First-principles data

| formula | symmetry | system | theory | remark | result |
|---|---|---|---|---|---|
| zirconium molybdenum silicide (Zr2MoSi6) | C222 | neutral V_Zr center, 36-atom cell | r2SCAN+SOC | - | density of states within about 0.4 eV of the Fermi energy 0.321 states/eV per atom |
| delta-MoN | P63mc | La_Mo center (site 1 of 2), 1 in 16 | r²SCAN | - | density of states within about 0.4 eV of the Fermi energy 0.413 states/eV per atom |
| Nb14WPt intermetallic | Cmmm | Mo_Nb center (site 3 of 6), 1 in 28 | HSE | - | density of states within about 0.4 eV of the Fermi energy 0.799 states/eV per atom |
| Mn2FeCoN4 | I-4 | Zn substituting for Mn (site 1 of 2), 1 in 8 | DFT-LDA | - | density of states within about 0.4 eV of the Fermi energy 0.715 states/eV per atom |
| Fe5Ga3 intermetallic | Cmmm | neutral Fe_Ga center (next to 10 Fe and 2 Ga), 32-atom cell | GGA-PBEsol | - | density of states within about 0.4 eV of the Fermi energy 0.867 states/eV per atom; DOS spin polarization near E_F -50.33 %; total spin moment per cell 43.19 Bohr magnetons; max. atomic spin moment m_s 2.411 Bohr magnetons |
| ordered ZrTe0.25Se0.75 | Pmm2 | - | GGA-PBEsol | - | density of states within about 0.4 eV of the Fermi energy 0.403 states/eV per atom; G_VRH 74.96 GPa; Young's modulus E in the Hill approximation 186.7 GPa; highest Γ-point phonon frequency of the simulation cell 240.8 cm⁻¹; Poisson's ratio from the Hill-averaged bulk and shear moduli 0.245; longitudinal sound velocity v_l (polycrystalline) 5.452 km/s |
| strontium ruthenium zinc oxide (Sr2RuZnO6) | C2/m | Al_Zn center, 1 in 4 | r²SCAN | - | density of states within about 0.4 eV of the Fermi energy 0.292 states/eV per atom; DOS spin polarization near E_F 95.06 %; total spin moment per cell 9 Bohr magnetons; max. atomic spin moment m_s 1.351 Bohr magnetons |
| SrCu4Sn2 | I4/mcm | - | rev-vdW-DF2 | - | density of states within about 0.4 eV of the Fermi energy 0.295 states/eV per atom |
| Hf2TaAg intermetallic | Ama2 | - | GGA-PBEsol | - | density of states within about 0.4 eV of the Fermi energy 0.756 states/eV per atom; ΔE_mix vs. Pm-3n Ta3Ag and Pm-3n Hf3Ag -17.68 meV per atom |
| ordered Sn0.25Ge0.75 | R-3m | Al_Ge center (site 3 of 3), 4.17% Al | OFR2 | - | density of states within about 0.4 eV of the Fermi energy 0.130 states/eV per atom |
| LaAu2ZnAl2 intermetallic | C2/m | - | GAM | - | density of states within about 0.4 eV of the Fermi energy 0.546 states/eV per atom |
| Sr3Pd2Al9 intermetallic | Immm | Sn_Al center (4-fold site), 11.1% Sn | GGA-PBEsol | - | density of states within about 0.4 eV of the Fermi energy 0.411 states/eV per atom |
| CaSc2Cu9 intermetallic | C2/m | neutral V_Sc center, 36-atom cell | HSEsol | doubtful: the k-mesh, or the interpolation on it, may be too coarse | density of states within about 0.4 eV of the Fermi energy 0.432 states/eV per atom |
| Fe3Co3Ni4 | P3m1 | Cu substituting for Ni (next to 3 Fe and 9 Ni), 25% Cu | HSE | - | density of states within about 0.4 eV of the Fermi energy 0.391 states/eV per atom; DOS spin polarization near E_F -42.32 %; total spin moment per cell 17.88 Bohr magnetons; max. atomic spin moment m_s 3.330 Bohr magnetons |
| EuGa4 | I4/mmm | neutral Ga interstitial, 25-atom cell | HSE | doubtful | density of states within about 0.4 eV of the Fermi energy 0.239 states/eV per atom |
| ScCoIn5 intermetallic | P4/mmm | neutral Sc_Co center, 28-atom cell | r²SCAN | - | density of states within about 0.4 eV of the Fermi energy 0.491 states/eV per atom |